Computed values

When Mn4Ba2SbP3 in P4mm, no. 99 is calculated with r²SCAN+rVV10, the formation energy from the elements is -0.96 eV/atom.

We ran r²SCAN+rVV10 on Al3O3(BO3) in P-3 and found that its rigidity modulus is 52.6 GPa and its Young's modulus of elasticity is 136 GPa.

When the lithium cobalt iodide Li2CoI4 in I-42m, no. 121 is calculated with r²SCAN+U+rVV10, the maximum magnetic moment on an individual atom is 2.61 μB, the saturation magnetisation μ_0M_s is 0.00 T and the ferromagnetic stabilization energy relative to the lowest competing magnetic order is -1 meV per magnetic atom.

We ran r²SCAN+rVV10 on the rubidium gold bromide RbAuBr3 in C2/m, no. 12 and found that its total magnetic moment per atom is 0.00 μ_B/atom.

When the manganese rhodium arsenide Mn2Rh3As in Immm, no. 71 is calculated with DFT-r2SCAN, the formation energy from the elements is -0.48 eV/atom.

When RbNbV2O8 in Pnma is calculated with r²SCAN+rVV10, the volumetric mass density is 3.80 g/cm^3, the energy relative to the most stable decomposition products is -7 meV per atom and the atomisation energy per atom is 6.04 eV/atom.

When the copper mercury oxide CuHgO2 in I41/a, no. 88 is calculated with DFT-r2SCAN, the ferromagnetic stabilization energy relative to the lowest competing magnetic order is -34 meV per magnetic atom.

When La2GeI2 in P-3m1 is calculated with r²SCAN+rVV10, the total magnetic moment per atom is 0.00 μ_B/atom.

We ran DFT-PBE on Pb2VO2F5 in P-1 and found that its volumetric mass density is 6.44 g/cm^3, its energy relative to the most stable decomposition products is 3 meV per atom and its atomisation energy per atom is 4.74 eV/atom.

We ran DFT-r2SCAN on the potassium palladium germanide KPd2Ge2 in I4/mmm, no. 139 and found that its bulk modulus is 42 GPa.

We ran DFT-r2SCAN on intermetallic SrCdZn in P-6m2, no. 187 and found that its volumetric mass density is 5.35 g/cm^3, its energy relative to the most stable decomposition products is 31 meV per atom, its atomisation energy per atom is 1.73 eV/atom and its density of states at the Fermi energy is 0.70 per eV per atom.

We ran DFT-r2SCAN on K3PO4 in I-42m and found that its total magnetic moment per atom is 0.00 μ_B/atom.